Simulation summary

As dangling bond (backed by one As, one Ga and one In) with added NH2 near the interface of Al2O3 on As-terminated In0.5Ga0.5As(001), 0.9 Å deep in In0.5Ga0.5As, interface 1, top As-terminated In0.5Ga0.5As(001)/Al2O3 interface
functional: r²SCAN
remark: one site in one model; the carrier is trapped on other atoms nearby; the site was built around H, so may be tight; a lower structure may be missing; the passivant also bonds to other atoms; its depth differs with its charge; not checked against measurements
BE relative to a free NH2 radical (positive = bound), charge state 0 initial and final: 2.90 eV

C dangling bond (backed by three Si) with added NH2 near the interface of Al2O3 on 4H-SiC(0001), interface 2 (Al2O3 on the carbon face, (000-1), of 4H-SiC), 1.1 Å into the 4H-SiC
functional: HISS
remark: one site in one model; the site was built around H, so may be tight; a lower structure may be missing; the passivant also bonds to other atoms; its depth differs with its charge; not checked against measurements
BE relative to a free NH2 radical (positive = bound), charge state 0 initial and final: 2.21 eV
binding energy (positive if bound) relative to a free NH2 radical (Fermi level at the VBM of 4H-SiC): 2.21 eV
binding energy (positive if bound) relative to a free NH2 radical (Fermi level at mid-gap of 4H-SiC): 2.08 eV
binding energy (positive if bound) relative to a free NH2 radical (Fermi level at the CBM of 4H-SiC): 0.25 eV